DFT results

Crystal & Space group & Case & Functional & Remark & Result \\
\hline
Cs$_{2}$ZnSeSO$_{6}$ & R$\bar{3}$m, No. 166 & R$\bar{3}$m ordering, 100% unlike pairs & DFT-PBEsol & doubtful & hole mass (harmonic mean over directions) 7.369 m_e \\
C & Fd-3m & +2% biaxial strain in the (001) plane, other dimensions held & AIREBO (force field) & - & energy relative to the unstrained cell 16.33 meV/atom; mean in-plane stress, positive in tension 22.07 GPa \\
PtPdSi & F$\bar{4}$3m, No. 216 & uniaxial strain ε = +1.5% along [001] & PET-MAD-S 1.6 (machine-learned potential) & - & lowest optical phonon at the zone centre (negative if imaginary) 157.9 cm⁻¹ \\
MnIr$_{2}$NiAl$_{4}$ & Cmmm, No. 65 & - & DFT-PBE & - & density of states within about 0.4 eV of the Fermi level 0.436 states/eV per atom; spin polarisation near the Fermi level -34.18 %; largest spin moment on one atom 1.186 μB \\